First-principles data

HSE06 predicts that the carbon–vacancy complex (C_As–V_As) in zinc-blende GaAs [F4̄3m, cubic] (spin-polarized, total moment 1 μB at charge state -1 and 0 μB at charge state -2) (remark: one charge is never the lowest (negative U); the pair isn't bound at some charges; one vibration describes it poorly; such barriers missed their lab check, and real ones can be far lower) has a classical electron-capture energy barrier from the crossing of the configuration-coordinate curves, initial charge -1 of 0.07 eV, a Marcus electron-capture barrier, q = -1 of 0.05 eV and a Marcus barrier height for hole trapping at the defect with charge -2 of 0.15 eV.
DD-r²SCAN predicts that a carbon atom occupying an oxygen lattice site in α-Al₂O₃ [R3̄c, rhombohedral] (spin-polarized, total moment 2 μB at charge state 0 and 1 μB at charge state -1) (remark: such barriers missed their lab check, and real ones can be far lower) has a classical electron-capture energy barrier from the crossing of the configuration-coordinate curves, initial charge 0 of 2.34 eV, a Marcus electron-capture barrier, q = 0 of 2.29 eV and a Marcus barrier height for hole trapping at the defect with charge -1 of 1.84 eV.
HSE06 gives an iridium atom occupying a zinc lattice site in B4 ZnO (spin-polarized, total moment 1 μB at charge state +2 and 2 μB at charge state +1) (remark: such barriers missed their lab check, and real ones can be far lower) a classical electron-capture energy barrier from the crossing of the configuration-coordinate curves, initial charge +2 of 0.00 eV, a Marcus electron-capture barrier, q = +2 of 0.00 eV, a hole capture barrier Eb (classical, CCD, initial charge state q = +1) of 0.07 eV and a Marcus barrier height for hole trapping at the defect with charge +1 of 0.05 eV.
HISS gives the tantalum–hydrogen complex (Ta_Hf–Hᵢ) in m-HfO₂ (total magnetic moment 0 μB for q = +2 and 1 μB for q = +1, metastable configuration at q = +1) (remark: one charge is never the lowest (negative U); the pair isn't bound at some charges; such barriers missed their lab check, and real ones can be far lower) a classical electron-capture energy barrier from the crossing of the configuration-coordinate curves, initial charge +2 of 0.16 eV and a Marcus electron-capture barrier, q = +2 of 0.14 eV.